Simulation summary

oxygen vacancy near the Si2N2O/Si(001) interface, 1.8 Å from interface 2 in a-Si2N2O, coordinated by 2 Si / HSE06 (remark: one site in one model; the defect moves or rebonds away from this site; its rebonding leaves an atom further out short of a bond; this method missed its lab check) / Hubbard U of the defect level, U_eff, with q = +1 as the middle charge state 1.40 eV
clean β-Ga2O3(010) slab, C atom (in C6H18HfN3; bonded to 3 H and N; 2.0 Å above the adsorbate-free surface's top heavy atom; one of 5 alike) of the adsorbed product of the step Hf(NMe2)4 → Hf(NMe2)3* + NMe2*, adsorption density 0.73 nm⁻² / HSE06 ΔSCF on r2SCAN+rVV10 geometries (remark: not checked against measurements; the surface is metastable, as it has a lower form; the product may have lower forms) / C 1s CLS referenced to C bonded to 3 H and N in free Hf(NMe2)4, average of 8 like atoms 0.63 eV
thermal TiSi ALD cycle TiBr4/purge/SiH2I2/purge on Si-terminated TiSi(210) (axes b < c < a), doses: 10 Pa for 2 s then 100 Pa for 10 s, with 5 s purges / a mean-field microkinetic model on optB88-vdW//rev-vdW-DF2 (worse than guessing on published processes) (remark: this model missed its lab check; some by-products' volatility is assumed; self-limited growth, off the film's composition) / net per-cycle Si growth at 400 °C 0.36 atoms/nm² / net per-cycle Ti growth at 400 °C 0.18 atoms/nm²
amorphous GeSe2 network, reaction Ge-Se + H2O → Ge-OH + H-Se of one molecule with one Ge-Se bond, for one representative 2.39 Å Ge–Se bond, attacked Ge coordinated by 4 Se, leaving Se by 2 Ge, Ge–Se–Ge angle 78° / r2SCAN+rVV10 (remark: this method missed its lab check on reaction energies; a learned potential made the glass) / ΔG_r (T = 25 °C, p_i = 1 bar for every gas) 0.80 eV / ΔG_r (T = 400 °C, p_i = 1 bar for every gas) 1.39 eV / ΔG_r (T = 900 °C, p_i = 1 bar for every gas) 2.11 eV
amorphous InGaZnO4 surface model (OH coverage = 6.9 nm⁻²), band of the Zn-O stretch of O bonded to Ga and Zn (mixed with the Ga-O stretch of O bonded to Ga and Zn; one mode per cell) at the reacting site after the step O-H* + O-ZnEt* → (O)2Zn* + C2H6 (earlier: ZnEt2 binds at O-H and loses Et as C2H6), lateral cell size 1.2 nm² / PBEsol (remark: one small patch, and a learned potential made the glass; the product may have lower forms) / d_avg of the bonds involved in the stretching mode 1.797 angstrom
baddeleyite-type hafnia, Ti_Hf–Sn_Hf complex, charge +1, spin 1/2, about C1 symmetry, nucleus: O with 1 Ti at 1.89 Å and 2 Hf at 2.16 to 2.21 Å, 2.58 Å from the atom with the most spin / r2SCAN on HSE06 geometries / ¹⁷O quadrupole coupling constant -2.07 MHz / local spin population from Voronoi analysis 0.114 electrons
Al (Fm-3m), Mn-F pair (Mn on Al's site and F off-centre on a vacant Al site), 108-site supercell, 4.26 Å apart, on lattice sites 2.82 Å apart, sharing no host neighbours, F beside 3 Al / PBEsol on rescaled r2SCAN geometries (remark: the same calculation in r2SCAN missed its lab check on indium's pairs in Cu and Ag; may include binding to the vacancy beside F; may not be converged with the k-mesh) / E_bind (> 0 attractive, < 0 repulsive) -0.123 eV
gas-phase adduct of TaBr5 with PH3 preceding protonolysis to Ta(PH2)Br4 and HBr, total electron spin 0 / ωB97X-D3(BJ) / Ta–Br distance (bond broken in the reaction) 2.48 angstrom / Mayer bond order of the Ta–Br bond broken in the reaction 1.10 / H–P distance (bond broken in the reaction) 1.40 angstrom / Mayer bond order of the H–P bond broken in the reaction 0.95 / Ta-P internuclear distance for the bond formed in going from reactants to products 2.64 angstrom / bond order (Mayer) of the Ta–P bond formed on going from reactants to products 0.63
amorphous In-Ga-Zn oxide (In:Ga:Zn = 1:4:1), H atom (neighbours Ga at 1.58 Å (which has 3 O), Ga at 1.93 Å (4 O); nearest O at 2.52 and 2.67 Å) at an O vacancy holding one H (charge -1; as H on metal; the missing O was bonded to 1 In and 2 Ga; nearest metals Ga at 1.8 Å, Ga at 2.0 Å, In at 2.5 Å, Zn at 3.3 Å and Ga at 3.4 Å) / r2SCAN (remark: such values missed their lab check, which had only other elements; a learned potential made the glass; it may ionize in a larger cell; metals trap two of the electrons, and in HSE06 such forms are almost never as stable as charge +1) / ²H quadrupolar coupling constant (C_Q) 0.090 MHz / quadrupolar asymmetry parameter η_Q 0.09
alpha-quartz SiO2 (P3221), S on O's site next to interstitial F, in its lowest form at each charge / HSE06 (remark: not checked against measurements) / V_rel (q = 0) 40.3 Å3
interstitial hydrogen in amorphous indium titanium oxide (In:Ti = 5:1), mean across sites / HISS + transition-state theory with r2SCAN prefactors (remark: a learned potential made the glass; not checked against measurements; in r2SCAN it would probably ionise first at some sites) / common logarithm of the jump frequency in s⁻¹ for the lowest-barrier H migration step among metal cations, charge state -1, at 100 °C 3.0 / common logarithm of the jump frequency in s⁻¹ for the lowest-barrier H migration step among metal cations, charge state -1, at 250 °C 5.9 / common logarithm of the jump frequency in s⁻¹ for the lowest-barrier H migration step among metal cations, charge state -1, at 400 °C 7.5
baddeleyite (zirconium dioxide), Ir_Zr center, μ_tot(q = -2) = 1 μB, μ_tot(q = -3) = 0 μB / HSE06 (remark: one charge is never the lowest (negative U)) / generalized coordinate change ΔQ, charge states -2/-3 2.32 amu^½ Å / peak atomic displacement for the -2/-3 charge-state pair 0.12 angstrom
the reaction SiH3CH3* → SiH2CH3* + H* on Si-terminated Mo3Si(110) precovered with 8.9 Cl per nm², 1.35 nm² cell / optB88-vdW//rev-vdW-DF2 (remark: not checked against measurements; the layer rearranges into a higher form than its reference, and a lower one may exist) / ΔE of reaction with adsorbates at infinite separation 0.70 eV
CH3CH(CH3)OH(a) → CH3C(CH3)OH(a) + H(a) on the Ru(0001) surface with a preadsorbed fluorine density of 11.8 atoms/nm², simulation cell of 1.02 nm² in the surface plane / rev-vdW-DF2 (remark: this method missed its lab check on clean surfaces' barriers; the barrier may be too high, as the path starts above the reactants' lowest state; the barrier may be too low, as DFT didn't follow the whole path) / intrinsic activation energy of the surface step, from the adsorbed reactant 1.35 eV
amorphous As2Se3 network, reaction As-Se + HF → As-F + H-Se of one molecule with one As-Se bond, for one representative 2.41 Å As–Se bond, attacked As coordinated by 3 Se, leaving Se by 2 As, As–Se–As angle 94° / transition-state theory on r2SCAN+rVV10 (remark: not checked against measurements; a learned potential made the glass; the highest of 2 saddles; no tunnelling or back reaction) / base-10 logarithm of the ZPE-inclusive rate prefactor in s⁻¹ at 25 °C 13.3 / log₁₀ k (k in s⁻¹, from the reactant complex, 400 °C) 2.3 / log10 of the number of reactions per bond per second at 400 °C when equilibrated with the gas at 1 bar -1.1 / base-10 logarithm of the ZPE-inclusive rate prefactor in s⁻¹ at 400 °C 12.7 / log₁₀ k (k in s⁻¹, from the reactant complex, 900 °C) 6.5 / log10 of the number of reactions per bond per second at 900 °C when equilibrated with the gas at 1 bar 2.0
aqueous cleavage of the Si-Si bond of SiH(OH)-SiH2 in the ring SiH(OH)(SiH2)5 (a cluster model of amorphous silicon) by F⁻, 3 extra explicit H2O, [etchant] = 1 M, associative pathway / ωB97M-V/SMD//B3LYP-D4 (remark: this method missed its lab check; the change with temperature is unreliable; rough, as its top isn't a saddle) / Δ‡G at 80 °C (greatest increase from the reactants or any preceding local minimum) 55.4 kJ mol⁻¹ / log10 of the Eyring rate constant per bond (s⁻¹) at 80 °C and 1 M etchant 4.7
adsorbate-free hexagonal La2O3(0001), etch step *OH + *OH → *O + H2O(g) (H2O forming from OH and a neighbouring OH; once the site has reacted with 2 HF), periodic slab with a lateral area of 1.20 nm² / rev-vdW-DF2//r2SCAN+rVV10 (remark: not checked against measurements; a higher saddle may lie on the way; other bonds change too; the initial surface may have a lower form; the saddle covers only a later part of the step; the saddle covers only part of the step) / reverse barrier height measured from the adsorbed product state 0.29 eV
a-InGaO (In:Ga = 2:1), metal atom (of those within 4 Å) whose 1s level changes most at interstitial H (charge +1) / HSE06 ΔSCF on r2SCAN geometries (remark: not checked against measurements; a learned potential made the glass; without the cell's charged background, about 0.2 eV higher per unit of positive charge; some sites include a lasting rearrangement of the glass) / mean In 3d core-level binding-energy shift over 19 In sites (relative to the In mean in the defect-free film) 0.18 eV / In 3d binding energy minus its mean value in the defect-free film (minimum over 19 In sites) -0.26 eV / maximum ΔE_B(In 3d) over 19 In-occupied sites, referenced to the mean for In in the defect-free film 0.50 eV / In 3d BE shift vs. the defect-free film's In mean (average of the 5 sites with 5 O as bonded neighbors) 0.21 eV / In 3d BE shift vs. the defect-free film's In mean (average of the 14 sites with 6 O as bonded neighbors) 0.17 eV
a-GaZnO (Ga:Zn = 1:5), O atom (of a hydroxyl; neighbours Zn at 2.01 Å (which has 4 O), Zn at 2.01 Å (4 O), Zn at 2.04 Å (4 O); H at 0.977 Å; 0.98 Å from the defect) at interstitial H (charge +1; as a hydroxyl; nearest metals Zn at 2.4 Å, Zn at 2.5 Å, Zn at 2.6 Å, Zn at 2.6 Å and Ga at 2.8 Å), spectrum broadened by 1 eV, photon energies calibrated using the experimental ZnO peak / r2SCAN with half a core hole (remark: not checked against measurements; a learned potential made the glass) / O K-edge XAS peak cross-section (1st of 2 peaks) 0.76 Mb / O K-edge absorption cross section at the 2nd of 2 peaks 1.93 Mb
a shorted capacitor of polar (Pca21) Hf0.5Zr0.5O2 (001) between Zr(0001) electrodes, 8 cation planes thick, ordered alloy, hcp Zr strained to fit the film, abrupt single-domain model, polarization counted from cubic fluorite / r2SCAN+rVV10 (remark: this method missed its lab check; the electrode is strained by up to 6.6%; an electrode reconstructed; includes any change in the interface's bonding) / change in electron Schottky barrier height on polarization reversal (P away from minus toward the electrode) -0.60 eV / effective charge-screening length l_eff -0.042 angstrom
Si0.5Ge0.5(100)-(2×1) with the dangling bond of every dimer atom saturated by one H, surface Si atom (bonded to Si and 2 Ge, and to Ti of the adsorbate; 0.1 Å above the adsorbate-free surface's top heavy atom) beside the adsorbed product of the step Si-H* + Ti(NMe2)4 → Si-Ti(NMe2)3* + HNMe2, adsorption density 0.82 nm⁻² / PBEsol ΔSCF on r2SCAN+rVV10 geometries (remark: its lab check passed, but had no case like this; one random arrangement of the alloy; the product may have lower forms) / E_B(Si 2p3/2) (adsorbate-free surface E_vac = 0, calibrated to one experimental line) 103.72 eV / Si 2p3/2 CLS relative to the substrate component -0.36 eV
Br(ads) on Mo(321) predosed with Br to 6.3 atoms per nm², simulation cell of 1.11 nm² in the surface plane / rev-vdW-DF2 / shortest Br-Mo distance (adsorbate Br, surface Mo) 2.58 angstrom
wurtzite GaN (P63mc), P on N's site next to P on N's site, charge +1, spin 1/2, about Cs symmetry, nucleus: Ga with 3 N at 1.92 to 1.93 Å and 1 P at 2.23 Å, 2.23 Å from the atom with the most spin, mean of 2 alike / PBEsol on HSE06 geometries (remark: this charge is never the stable one) / C_Q(⁶⁹Ga) 8.78 MHz / local spin population from Voronoi analysis 0.002 electrons
wurtzite AlN (P63mc), Hg on Al's site, charge 0, spin 1/2, about C3v symmetry, nucleus: Al with 4 N at 1.87 to 1.89 Å, 1.89 Å from the atom with the most spin, mean of 3 alike / DD-PBE0 on HSE06 geometries / ²⁷Al nuclear quadrupole coupling constant (NQCC) 4.70 MHz / local spin population from Voronoi analysis -0.002 electrons